Simulation summary

Formula & Space group & Case & Theory & Remark & Result \\
\hline
alpha-quartz SiO$_{2}$ & P3$_{2}$21 & gallium substituting for silicon, net spin 2 μB at charge +1 and 1 μB at charge 0, in a metastable form at charge 0 & HSE06 & - & charge-state transition level (+/0) referenced to the VBM 0.19 eV; charge-state transition level (+/0) under the CBM 7.64 eV \\
alpha-Al2O3 & R-3c & interstitial Ru, net spin 0 μB at charge +2 and 1 μB at charge +1 & HSE06 & - & charge-state transition level (2+/+) referenced to the VBM 5.38 eV; charge-state transition level (2+/+) under the CBM 2.73 eV \\
Ge & - & niobium substitutional, net spin 1 μB at charge 0 and 2 μB at charge -1 & HISS & this method missed its lab check & charge-state transition level (0/-) referenced to the VBM 0.27 eV; charge-state transition level (0/-) under the CBM 0.79 eV \\
added Sn atom in a-Al$_{2}$O$_{3}$ & - & mean over cells' lowest sites & DD-PBE0 on r²SCAN geometries & not checked against measurements; a learned potential made the glass; this method may prefer other sites & charge-state transition level (4+/2+) referenced to the VBM 2.60 eV; charge-state transition level (2+/0) referenced to the VBM 5.12 eV \\
zinc-blende AlAs & F-43m & Cl on As's site & r²SCAN with HSE06 band edges & - & charge-state transition level (2+/0) referenced to the VBM 1.49 eV; charge-state transition level (2+/0) under the CBM 0.60 eV \\
intralayer interstitial C in free-standing monolayer MoTe$_{2}$ (2H phase) & - & - & r²SCAN+rVV10 + SOC & such values missed their lab check & charge-state transition level (2+/+) referenced to the VBM -0.37 eV; charge-state transition level (2+/+) under the CBM 1.41 eV; vacuum-aligned ε(+2/+1) -5.32 eV; charge-state transition level (+/0) referenced to the VBM -0.02 eV; charge-state transition level (+/0) under the CBM 1.06 eV; vacuum-aligned ε(+1/0) -4.97 eV \\
sinoite (Si$_{2}$ON$_{2}$) & - & phosphorus substituting for oxygen & DD-RSH-CAM & a charge may not be stable; the host's gap may be too wide; this method missed its lab check & charge-state transition level (2+/+) referenced to the VBM 1.64 eV; charge-state transition level (2+/+) under the CBM 6.47 eV \\
freestanding 2H-phase MoS$_{2}$ monolayer with one S atom replaced by C under 2% in-plane biaxial tension & - & - & dielectric-dependent range-separated hybrid r²SCAN & such values missed their lab check & charge-state transition level (0/-) referenced to the VBM 1.62 eV; charge-state transition level (0/-) under the CBM 0.62 eV; vacuum-aligned ε(0/-1) -4.88 eV \\
N on O's site in amorphous In-Ga-Zn oxide (In:Ga:Zn = 4:1:1) & - & mean over sites & r2SCAN & a learned potential made the glass; not checked against measurements, and a related check on crystals missed & charge-state transition level (+/-) referenced to the VBM 0.83 eV \\
nitrogen-on-oxygen substitutional defect in InGaZnO$_{4}$ (amorphous, low density, 4.75 g/cm³) & - & at an O site originally bonded to Ga at 1.82 Å, In at 2.06 Å, In at 2.11 Å & r2SCAN & a learned potential made the glass; not checked against measurements, and a related check on crystals missed; one site in one model & charge-state transition level (+/-) referenced to the VBM 1.11 eV \\
wurtzite BeO & - & boron substituting for oxygen & HSE06 & the host's gap may be too narrow & charge-state transition level (3+/2+) referenced to the VBM 3.89 eV; charge-state transition level (3+/2+) under the CBM 5.67 eV; charge-state transition level (0/-) referenced to the VBM 5.38 eV; charge-state transition level (0/-) under the CBM 4.18 eV; charge-state transition level (-/2-) referenced to the VBM 6.46 eV; charge-state transition level (-/2-) under the CBM 3.10 eV \\
tungstenite (WS$_{2}$) & P6$_{3}$/mmc & antimony substituting for tungsten & HSE06 & a charge may not be stable; this method missed its lab check & charge-state transition level (-/2-) referenced to the VBM 1.53 eV; charge-state transition level (-/2-) under the CBM 0.06 eV \\
cubic diamond (C) & - & vacancy, net spin 0 μB at charge +2 and 1 μB at charge +1 & HISS & this method missed its lab check & charge-state transition level (2+/+) referenced to the VBM 0.30 eV; charge-state transition level (2+/+) under the CBM 5.72 eV \\
ferroelectric LiTaO3 & R3c & C on O's site & HSE06 & the host's gap is unsure & charge-state transition level (4+/2-) referenced to the VBM 3.55 eV; charge-state transition level (4+/2-) under the CBM 1.94 eV \\
Ni on W's site in free-standing monolayer 2H-WSe2 & - & - & HSE06 & such values missed their lab check & charge-state transition level (-/2-) referenced to the VBM 2.27 eV; charge-state transition level (-/2-) under the CBM -0.19 eV; vacuum-aligned ε(-1/-2) -3.20 eV \\
single Pt atom adsorbed on suspended single-layer black phosphorus & - & - & dielectric-dependent range-separated hybrid r²SCAN & such values missed their lab check & charge-state transition level (0/-) referenced to the VBM 2.20 eV; charge-state transition level (0/-) under the CBM -0.05 eV; vacuum-aligned ε(0/-1) -3.55 eV \\
HfZrO4 & Cmmm & interstitial N & r²SCAN with HSE06 band edges & a lower state may be missing; a charge may not be stable; the host's gap may be too narrow & charge-state transition level (2+/+) referenced to the VBM 1.59 eV; charge-state transition level (2+/+) under the CBM 3.71 eV; charge-state transition level (+/0) referenced to the VBM 1.83 eV; charge-state transition level (+/0) under the CBM 3.47 eV; charge-state transition level (0/-) referenced to the VBM 2.00 eV; charge-state transition level (0/-) under the CBM 3.29 eV \\
cubic BN & - & tantalum in an interstitial position & r²SCAN with HSE06 band edges & a lower state may be missing; not converged with the cell's size; spin-orbit coupling matters here, and is left out; less sure for a partly filled d or f shell; an unsure finite-size correction; a charge may not be stable; the host's gap may be too narrow & charge-state transition level (2+/+) referenced to the VBM 2.02 eV; charge-state transition level (2+/+) under the CBM 3.77 eV \\
tetragonal BaTiO3 & P4mm & interstitial Si & HSE06 + a hydrogenic model with r²SCAN's band mass & the perfect host is probably unstable at 0 K; a lower state may be missing; the host's gap is unsure; this method missed its lab check & charge-state transition level (4+/3+) referenced to the VBM 3.35 eV; charge-state transition level (4+/3+) under the CBM 0.02 eV; charge-state transition level (3+/2+) referenced to the VBM 3.37 eV; charge-state transition level (3+/2+) under the CBM 0.00 eV; charge-state transition level (2+/+) referenced to the VBM 3.37 eV; charge-state transition level (2+/+) under the CBM 0.00 eV \\
As2Se3 & C2/m & H on Se's site, on the 4i site with 3 As neighbours at a mean 2.64 Å & r²SCAN+rVV10 with HSE06 band edges & this method missed its lab check & charge-state transition level (+/-) referenced to the VBM 0.59 eV; charge-state transition level (+/-) under the CBM 0.47 eV \\
o-HfO$_{2}$ & Pca2$_{1}$ & silicon–vacancy defect pair (Si$_{\mathrm{Hf}}$–V$_{\mathrm{O}}$), in its lowest form at each charge & HSE06 & its two charges lie on unlike sites or axes; not checked against measurements & charge-state transition level (+/0) referenced to the VBM 4.27 eV; linear pressure coefficient of ε(+1/0) − E$_{VBM}$ 65 meV/GPa; pressure coefficient of E$_{C}$ − ε(+1/0) -57 meV/GPa \\
YAl3N4 & Cm & Mg on Y's site, an ordered alloy & DD-RSH-CAM & this method missed its lab check & charge-state transition level (+/0) referenced to the VBM 1.07 eV; charge-state transition level (+/0) under the CBM 3.20 eV; charge-state transition level (0/-) referenced to the VBM 1.44 eV; charge-state transition level (0/-) under the CBM 2.83 eV \\
A-type La$_{2}$O$_{3}$ & - & silicon–vacancy defect pair (Si$_{\mathrm{La}}$–V$_{\mathrm{O}}$), in its lowest form at each charge & r2SCAN & not checked against measurements & charge-state transition level (3+/2+) referenced to the VBM 2.95 eV; linear pressure coefficient of ε(+3/+2) − E$_{VBM}$ -10 meV/GPa; pressure coefficient of E$_{C}$ − ε(+3/+2) 12 meV/GPa \\
beta-Ga$_{2}$O$_{3}$ & - & carbon in an interstitial position, net spin 0 μB at charge 0 and 1 μB at charge -1, in a metastable form at charge 0 & r2SCAN & this method missed its lab check & charge-state transition level (0/-) referenced to the VBM 2.67 eV; charge-state transition level (0/-) under the CBM 0.35 eV \\
zinc-blende Ge$_{0.5}$Si$_{0.5}$ & F-43m & palladium substituting for germanium & HSE06 & less sure for a partly filled d or f shell & charge-state transition level (0/-) referenced to the VBM 0.65 eV; charge-state transition level (0/-) under the CBM 0.44 eV \\
3C-SiC & F-43m & Hf on C's site & DD-RSH-CAM & spin-orbit coupling matters here, and is left out; less sure for a partly filled d or f shell; a charge may not be stable & charge-state transition level (+/0) referenced to the VBM 1.81 eV; charge-state transition level (+/0) under the CBM 0.64 eV \\
tetragonal ZrO$_{2}$ & - & platinum in an interstitial position & r²SCAN with HSE06 band edges & a lower state may be missing; spin-orbit coupling matters here, and is left out; less sure for a partly filled d or f shell; an unsure finite-size correction; the host's gap may be too narrow & charge-state transition level (5+/4+) referenced to the VBM 1.25 eV; charge-state transition level (5+/4+) under the CBM 4.46 eV; charge-state transition level (4+/2+) referenced to the VBM 2.53 eV; charge-state transition level (4+/2+) under the CBM 3.18 eV \\
cubic Y2O3 & Ia-3 & interstitial Ag & G₀W₀@r²SCAN + r²SCAN relaxation energies & a lower state may be missing; the guest may have taken a host atom's site; less sure for a partly filled d or f shell; the carriers may be the host's own; the host's gap may be too narrow; not converged with the cell's size; not checked against measurements & charge-state transition level (+/-) referenced to the VBM 4.62 eV \\
cubic Sc$_{2}$O$_{3}$ & - & fluorine–hydrogen defect pair (F$_{\mathrm{O}}$–H$_{\mathrm{i}}$), in its lowest form at each charge & HSE06 & the pair may not be bound; not checked against measurements & charge-state transition level (2+/0) referenced to the VBM 3.50 eV; linear pressure coefficient of ε(+2/0) − E$_{VBM}$ -1 meV/GPa; pressure coefficient of E$_{C}$ − ε(+2/0) 9 meV/GPa \\
added Cu atom in a-La$_{2}$O$_{3}$ & - & mean over cells' lowest sites & r²SCAN+rVV10 on r²SCAN geometries & not checked against measurements; a learned potential made the glass; a charge between them is left out, as it didn't stay on the guest & charge-state transition level (+/-) referenced to the VBM 2.85 eV \\
Si & - & calcium substitutional & r²SCAN with HSE06 band edges & a charge may not be stable; not converged with the cell's size & charge-state transition level (2+/+) referenced to the VBM 0.02 eV; charge-state transition level (2+/+) under the CBM 1.12 eV; charge-state transition level (+/0) referenced to the VBM 0.53 eV; charge-state transition level (+/0) under the CBM 0.61 eV; charge-state transition level (0/-) referenced to the VBM 0.68 eV; charge-state transition level (0/-) under the CBM 0.46 eV \\
B-Ta$_{2}$O$_{5}$ & C2/c & carbon in an interstitial position & r²SCAN with HSE06 band edges & a lower state may be missing; the host's gap is unsure & charge-state transition level (4+/0) referenced to the VBM 3.43 eV; charge-state transition level (4+/0) under the CBM 1.31 eV; charge-state transition level (0/2-) referenced to the VBM 3.77 eV; charge-state transition level (0/2-) under the CBM 0.97 eV \\